Simulation summary

SrMn₂Co₂Al₂Sn₂ (No. 99); DFT (r2SCAN); modulus of rigidity 46 GPa; modulus of elasticity 113 GPa
BaFe2O3(OH)2·9H2O (P-1); r²SCAN+U+rVV10; modulus of rigidity 11 GPa; modulus of elasticity 30 GPa
Y3Fe2Si3 (Cmcm); DFT (r2SCAN); modulus of rigidity 68.4 GPa; modulus of elasticity 165 GPa
Co5AlSi2 (P4/mmm); DFT (PBEsol); modulus of rigidity 118 GPa; modulus of elasticity 301 GPa